r²SCAN gives ZrPdAs₂ (P4/nmm) a CIELAB lightness L* of 80, a redness (a*) of 3, a yellowness (b*) of -1 and a chroma C* of 3.
r²SCAN predicts that TlSr₂CaCu₂O₇ (P4/mmm) has a CIELAB lightness L* of 48, a redness (a*) of -3, a yellowness (b*) of -10 and a chroma C* of 11.
r²SCAN predicts that NaAuGa₃ (I4mm) has a CIELAB lightness L* of 85, a redness (a*) of 0.00, a yellowness (b*) of 9 and a chroma C* of 9.
r²SCAN gives Ba₂PtGe₃ (Fmmm) a CIELAB lightness L* of 68, a redness (a*) of 1, a yellowness (b*) of -3 and a chroma C* of 3.
r²SCAN gives MgIn₃Ga₄ (C2/m) a CIELAB lightness L* of 94, a redness (a*) of 0.00, a yellowness (b*) of -1 and a chroma C* of 1.
r²SCAN predicts that MoPd₉Zn₂ (P4/mmm) has a CIELAB lightness L* of 84, a redness (a*) of 1, a yellowness (b*) of 1 and a chroma C* of 1.
r²SCAN predicts that La₆RuIr (R-3) has a CIELAB lightness L* of 78, a redness (a*) of 2, a yellowness (b*) of 4 and a chroma C* of 4.
r2SCAN+rVV10 gives Ag₂SbSeS₂ (Cmc2₁) a CIELAB lightness L* of 59, a redness (a*) of -1, a yellowness (b*) of -5 and a chroma C* of 5.
r²SCAN predicts that MgCu2Ag (Pmmn) has a CIELAB lightness L* of 93, a redness (a*) of 0.00, a yellowness (b*) of 14 and a chroma C* of 14.
r²SCAN predicts that Ta2WMo (P4/mmm) has a CIELAB lightness L* of 76, a redness (a*) of 4, a yellowness (b*) of 1 and a chroma C* of 4.
r2SCAN+rVV10 predicts that Y₅ZrSb₆ (C2/m) has a CIELAB lightness L* of 70, a redness (a*) of 0.00, a yellowness (b*) of 1 and a chroma C* of 1.
r²SCAN gives Zr₄AlGe (P4/mcc) a CIELAB lightness L* of 77, a redness (a*) of -2, a yellowness (b*) of 3 and a chroma C* of 4.
r²SCAN gives Nb2Ru5B2Sb (P4/mbm) a CIELAB lightness L* of 79, a redness (a*) of -1, a yellowness (b*) of 0.00 and a chroma C* of 1.
r²SCAN gives Sc₂ON (C2/c) a CIELAB lightness L* of 86, a redness (a*) of -6, a yellowness (b*) of 80 and a chroma C* of 80.
r²SCAN gives Sc₂Mg₃Ni₂ (Cmmm) a CIELAB lightness L* of 84, a redness (a*) of -1, a yellowness (b*) of 3 and a chroma C* of 3.
r²SCAN predicts that Ti4AuC2Bi (P-6m2) has a CIELAB lightness L* of 76, a redness (a*) of 3, a yellowness (b*) of 6 and a chroma C* of 7.
r²SCAN gives Ta₅Cu₄Si₄ (I4/m) a CIELAB lightness L* of 76, a redness (a*) of 1, a yellowness (b*) of 4 and a chroma C* of 4.
r²SCAN predicts that Hf4SbAsP2 (P-6m2) has a CIELAB lightness L* of 72, a redness (a*) of 3, a yellowness (b*) of -1 and a chroma C* of 3.
r²SCAN gives Sr₂ZrPt₇Ge₃ (I-4m2) a CIELAB lightness L* of 79, a redness (a*) of -2, a yellowness (b*) of 4 and a chroma C* of 5.
r²SCAN gives La₂Ni₃AuSi₄ (P-4m2) a CIELAB lightness L* of 73, a redness (a*) of -1, a yellowness (b*) of 1 and a chroma C* of 1.
r²SCAN predicts that Mg₃Rh₅P₂ (P4/mbm) has a CIELAB lightness L* of 78, a redness (a*) of 0.00, a yellowness (b*) of 8 and a chroma C* of 8.
r²SCAN predicts that Ba2InTiO6 (Fm-3m) has a CIELAB lightness L* of 34, a redness (a*) of 0.00, a yellowness (b*) of -8 and a chroma C* of 8.
r2SCAN+rVV10 predicts that La6Te3SeS2 (C2/m) has a CIELAB lightness L* of 50, a redness (a*) of 16, a yellowness (b*) of -1 and a chroma C* of 16.
r²SCAN gives Y₄Ru₂Zn (R-3m) a CIELAB lightness L* of 78, a redness (a*) of 1, a yellowness (b*) of 4 and a chroma C* of 4.